Calculated properties

Formula, Symmetry, Case, Functional, Remark, Result
hexagonal LiIr, "P-6m2, no. 187", after r2SCAN structural relaxation, HSE06 + Boltzmann transport with a constant relaxation time, "the same calculation in r2SCAN missed its lab check on Hall coefficients for a constant mean free path; so anisotropic that a polycrystal's value can lie far from the mean; numerically unsure, as it hardly conducts in one direction", "295 K ordinary Hall coeff. (low field, B along a, − for electrons, + for holes) 5.40 ×10⁻¹⁰ m³/C; ordinary weak-field Hall coefficient at 295 K with the field along the c axis (negative for electron-like carriers) 1.54 ×10⁻¹⁰ m³/C; direction-averaged ordinary low-field Hall coefficient RH at 295 K (negative for electrons) 4.12 ×10⁻¹⁰ m³/C"
L12 Al3Li, -, after r2SCAN structural relaxation, PBEsol + Boltzmann transport with a constant relaxation time, the same calculation in r2SCAN missed its lab check on Hall coefficients for a constant mean free path; the mean Hall coefficient's sign depends on the scattering that is assumed, low-field Hall coefficient R0 at T = 295 K 0.235 ×10⁻¹⁰ m³/C
rhombohedral Ca3Cu2Al7, "R-3m, no. 166", after r2SCAN structural relaxation, HSE06 + Boltzmann transport with a constant mean free path, the same calculation in r2SCAN missed its lab check, "295 K ordinary Hall coeff. (low field, B along a, − for electrons, + for holes) 1.05 ×10⁻¹⁰ m³/C; ordinary weak-field Hall coefficient at 295 K with the field along the c axis (negative for electron-like carriers) 2.05 ×10⁻¹⁰ m³/C; direction-averaged ordinary low-field Hall coefficient RH at 295 K (negative for electrons) 1.38 ×10⁻¹⁰ m³/C"
hexagonal BaPdAs, "P-6m2, no. 187", after r2SCAN structural relaxation, LAK + Boltzmann transport with a constant mean free path, "the same calculation in r2SCAN missed its lab check; without dispersion, so weakly bound layers or chains may lie too far apart; so anisotropic that a polycrystal's value can lie far from the mean", "295 K ordinary Hall coeff. (low field, B along a, − for electrons, + for holes) 9.83 ×10⁻¹⁰ m³/C; ordinary weak-field Hall coefficient at 295 K with the field along the c axis (negative for electron-like carriers) 5.28 ×10⁻¹⁰ m³/C; direction-averaged ordinary low-field Hall coefficient RH at 295 K (negative for electrons) 8.31 ×10⁻¹⁰ m³/C"
Pt3Si, Pnma, "r2SCAN structure, axes c < a < b", r²SCAN + spin-orbit coupling + Boltzmann transport with a constant relaxation time, the same calculation in r2SCAN missed its lab check on Hall coefficients for a constant mean free path; a component's sign depends on the scattering that is assumed, "295 K ordinary Hall coeff. (low field, B along a, − for electrons, + for holes) 13.9 ×10⁻¹⁰ m³/C; ordinary low-field Hall coefficient RH for B ∥ b at 295 K (negative for electrons) 6.61 ×10⁻¹⁰ m³/C; ordinary weak-field Hall coefficient at 295 K with the field along the c axis (negative for electron-like carriers) 11.0 ×10⁻¹⁰ m³/C; direction-averaged ordinary low-field Hall coefficient RH at 295 K (negative for electrons) 10.5 ×10⁻¹⁰ m³/C"
rhombohedral SrNi12B6, "R-3m, no. 166", after r2SCAN structural relaxation, r²SCAN + spin-orbit coupling + Boltzmann transport with a constant mean free path, the same calculation in r2SCAN missed its lab check, "295 K ordinary Hall coeff. (low field, B along a, − for electrons, + for holes) -1.26 ×10⁻¹⁰ m³/C; ordinary weak-field Hall coefficient at 295 K with the field along the c axis (negative for electron-like carriers) -0.279 ×10⁻¹⁰ m³/C; direction-averaged ordinary low-field Hall coefficient RH at 295 K (negative for electrons) -0.934 ×10⁻¹⁰ m³/C"
D024 HfPt3, -, after r2SCAN structural relaxation, HSE06 + Boltzmann transport with a constant relaxation time, the same calculation in r2SCAN missed its lab check on Hall coefficients for a constant mean free path; a component's sign depends on the scattering that is assumed, "295 K ordinary Hall coeff. (low field, B along a, − for electrons, + for holes) 21.7 ×10⁻¹⁰ m³/C; ordinary weak-field Hall coefficient at 295 K with the field along the c axis (negative for electron-like carriers) 94.3 ×10⁻¹⁰ m³/C; direction-averaged ordinary low-field Hall coefficient RH at 295 K (negative for electrons) 45.9 ×10⁻¹⁰ m³/C"
Ni2ZrAl, Fm-3m, r2SCAN structure, PBEsol + Boltzmann transport with a constant mean free path, the same calculation in r2SCAN missed its lab check; the lattice has imaginary phonons at 295 K in one or more functionals, low-field Hall coefficient R0 at T = 295 K 0.075 ×10⁻¹⁰ m³/C
orthorhombic Rb2Zn5Sb4, "Cmcm, no. 63", "DFT-r2SCAN optimised structure, b0 < a0 < c0", PBEsol + Boltzmann transport with a constant relaxation time, "the same calculation in r2SCAN missed its lab check on Hall coefficients for a constant mean free path; without dispersion, so weakly bound layers or chains may lie too far apart; its Fermi surface is small, so slight doping could change this greatly; it has a gap, or nearly one, in some functional, so may be no metal; a component's sign depends on the scattering that is assumed; so anisotropic that a polycrystal's value can lie far from the mean", "295 K ordinary Hall coeff. (low field, B along a, − for electrons, + for holes) -282 ×10⁻¹⁰ m³/C; ordinary low-field Hall coefficient RH for B ∥ b at 295 K (negative for electrons) -214 ×10⁻¹⁰ m³/C; ordinary weak-field Hall coefficient at 295 K with the field along the c axis (negative for electron-like carriers) -187 ×10⁻¹⁰ m³/C; direction-averaged ordinary low-field Hall coefficient RH at 295 K (negative for electrons) -228 ×10⁻¹⁰ m³/C"
cubic Li3Pd, "Fm-3m, no. 225", after r2SCAN structural relaxation, PBEsol + Boltzmann transport with a constant mean free path, the same calculation in r2SCAN missed its lab check, low-field Hall coefficient R0 at T = 295 K 2.63 ×10⁻¹⁰ m³/C
Mg2Ir5GeB2, P4/mbm, r2SCAN structure, HSE06 + Boltzmann transport with a constant relaxation time, the same calculation in r2SCAN missed its lab check on Hall coefficients for a constant mean free path; a component's sign depends on the scattering that is assumed; so anisotropic that a polycrystal's value can lie far from the mean, "295 K ordinary Hall coeff. (low field, B along a, − for electrons, + for holes) 3.15 ×10⁻¹⁰ m³/C; ordinary weak-field Hall coefficient at 295 K with the field along the c axis (negative for electron-like carriers) 9.31 ×10⁻¹⁰ m³/C; direction-averaged ordinary low-field Hall coefficient RH at 295 K (negative for electrons) 5.20 ×10⁻¹⁰ m³/C"
HfPdGe, P21/m, "r2SCAN structure, axes b < a < c", r²SCAN + Boltzmann transport with a constant mean free path, this method missed its lab check; so anisotropic that a polycrystal's value can lie far from the mean, direction-averaged ordinary low-field Hall coefficient RH at 295 K (negative for electrons) 9.93 ×10⁻¹⁰ m³/C